{"compound": "tetragonal Sr₅Bi₂O₂", "space_group": "P4/mmm, tetragonal", "method": "py-sc-fermi, on r²SCAN's energies with HSE06's band edges", "remark": "for the dopant alone", "log10 of the electron carrier density n (cm⁻³) at 300 K": 19.9, "distance of the Fermi level below the conduction band edge (E_c − E_F) at 300 K [eV]": -0.20}
{"compound": "monoclinic Li₂ZnGeO₄ (lithium zinc orthogermanate)", "space_group": "Pc, monoclinic", "method": "py-sc-fermi, on r²SCAN's energies with HSE06's band edges", "remark": "or less, for the dopant alone", "log10 of the electron carrier density n (cm⁻³) at 300 K": 0.00}
{"compound": "ZnSb2O4", "space_group": "P42/mbc", "method": "py-sc-fermi, on r²SCAN's energies with HSE06's band edges", "log10 of the electron carrier density n (cm⁻³) at 300 K": 8.0, "distance of the Fermi level below the conduction band edge (E_c − E_F) at 300 K [eV]": 0.73, "log₁₀ N_D (dissolved donors, cm⁻³)": 20.6}
{"compound": "spinel cadmium indium oxide", "method": "py-sc-fermi, on r²SCAN+rVV10's energies with HSE06's band edges", "remark": "for the dopant alone", "log10 of the electron carrier density n (cm⁻³) at 300 K": 19.1, "distance of the Fermi level below the conduction band edge (E_c − E_F) at 300 K [eV]": -0.10}
{"compound": "rhombohedral PmAg₃Te₃", "space_group": "R3̄, rhombohedral", "method": "py-sc-fermi, on r²SCAN's energies with HSE06's band edges", "remark": "perhaps far too low", "log10 of the electron carrier density n (cm⁻³) at 300 K": 0.00}
{"compound": "cubic Zn₄B₆O₁₃", "space_group": "I4̄3m, cubic", "method": "py-sc-fermi, on r²SCAN's energies with HSE06's band edges", "remark": "or less, for the dopant alone", "log10 of the electron carrier density n (cm⁻³) at 300 K": 0.00}